Simulation summary

When Sn3HfTi2O9 [P4mm] is calculated with r2SCAN (remark: doubtful: it includes the strain energy of another functional's geometry), the E_f is -2.6 eV/atom.
When Sr4MoFe3O12 [P4/mmm] is calculated with PBE (remark: doubtful: it includes the strain energy of another functional's geometry), the E_f is -2.2 eV/atom.
We ran PBE on orthorhombic Hf2CSi [Pmmn, No. 59] and found that its E_f is -0.7 eV/atom.
When monoclinic H2PbRu2As2O10 [C2/m, No. 12] is calculated with revPBE (remark: not the ground state; doubtful: it includes the strain energy of another functional's geometry), the E_f is -0.9 eV/atom.
We ran PET-OMat-S (machine-learned potential) on trigonal Cd2BaP2 [P-3m1, No. 164] and found that its E_f is -0.6 eV/atom.
When hexagonal La2Ge [P63/mmc, No. 194] is calculated with PBE (remark: doubtful: it includes the strain energy of another functional's geometry), the E_f is -0.5 eV/atom.
When TiNbB4 [P6/mmm] is calculated with PBEsol, the E_f is -1.0 eV/atom.
We ran PET-OMAD-S (machine-learned potential) on monoclinic Sn2Sr2As3Cl3 [Cm, No. 8] (remark: doubtful: it includes the strain energy of another functional's geometry) and found that its E_f is -1.0 eV/atom.
When hexagonal WVB4 [P-6m2, No. 187] is calculated with r2SCAN (remark: doubtful: it includes the strain energy of another functional's geometry), the E_f is -0.5 eV/atom.
We ran PET-OMat-S (machine-learned potential) on CoNiAl2 [P4/mmm] and found that its E_f is -0.6 eV/atom.
When monoclinic Al2In4N3P3 [Cm, No. 8] is calculated with LDA, the E_f is -0.3 eV/atom.
When orthorhombic NbRuO4 [Cmmm, No. 65] is calculated with WC, the E_f is -2.0 eV/atom.
When orthorhombic ZnCdSiO4 [Pmma, No. 51] is calculated with PBE, the E_f is -1.7 eV/atom.
We ran LDA on YPt2InP [P4/nmm] (remark: doubtful: it includes the strain energy of another functional's geometry) and found that its E_f is -0.8 eV/atom.
When hexagonal dimanganese phosphide [P-62m, No. 189] is calculated with SevenNet-0 (machine-learned potential), the E_f is -0.5 eV/atom.
We ran PBEsol on ZrTiN2 [P-3m1] and found that its E_f is -1.6 eV/atom.
We ran r2SCAN+rVV10 on monoclinic Sn4Ag3Pt [P2/m, No. 10] (remark: doubtful: it includes the strain energy of another functional's geometry) and found that its E_f is -0.1 eV/atom.
We ran PBE on orthorhombic Cr2PI [Pmn21, No. 31] and found that its E_f is 0.0 eV/atom.
When Be3ZnS2Se2 [R3m] is calculated with PBEsol, the E_f is -0.8 eV/atom.
When trigonal NbW3Se5Te3 [P3m1, No. 156] is calculated with PET-OMat-S (machine-learned potential) (remark: doubtful: it includes the strain energy of another functional's geometry), the E_f is -0.4 eV/atom.
We ran r2SCAN+D3(BJ) on rhombohedral dimolybdenum nitride [R-3m, No. 166] (remark: doubtful) and found that its E_f is -0.4 eV/atom. Experimentally, Mo2N (phase not stated) has a formation enthalpy of -19.5 kcal/mol (298.15 K, combustion calorimetry).
When orthorhombic Al3YLa2O9 [Cmmm, No. 65] is calculated with PBE, the E_f is -3.3 eV/atom.
We ran LDA on cubic ZnTlY3P4 [P-43m, No. 215] and found that its E_f is -0.7 eV/atom.
When rhombohedral ScLuY2O6 [R3, No. 146] (R3 ordered phase, 50% dissimilar pairs) is calculated with SevenNet-l3i5 (machine-learned potential), the E_f is -3.5 eV/atom.
We ran PET-OMat-S+D3(BJ) (machine-learned potential) on monoclinic BiSbSeTe2 [C2/m, No. 12] (C2/m ordered phase, 56% dissimilar pairs) and found that its E_f is -0.3 eV/atom.
When trigonal ZnAgLuP2 [P3m1, No. 156] is calculated with PET-MAD-S 1.6 (machine-learned potential), the E_f is -0.8 eV/atom.
We ran r2SCAN on BaTiIr6Si4 [P6/mmm] (remark: doubtful: it includes the strain energy of another functional's geometry) and found that its E_f is -0.5 eV/atom.
When ZrTaPtZn [P4mm] is calculated with PBEsol, the E_f is -0.3 eV/atom.
We ran AM05 on orthorhombic ZnHgCdTe3 [Imm2, No. 44] (remark: doubtful: it includes the strain energy of another functional's geometry) and found that its E_f is -0.3 eV/atom.
We ran MACE-MPA-0 (machine-learned potential) on GeSc4Te7 [P-3m1] (remark: doubtful: it includes the strain energy of another functional's geometry) and found that its E_f is -1.0 eV/atom.
We ran PET-OMat-S+D3(BJ) (machine-learned potential) on rhombohedral ordered Ga0.8Al0.2P [R3m, No. 160] and found that its E_f is -0.4 eV/atom.
When monoclinic VGaS2Se2 [Pm, No. 6] is calculated with LDA (remark: doubtful: it includes the strain energy of another functional's geometry), the E_f is -0.6 eV/atom.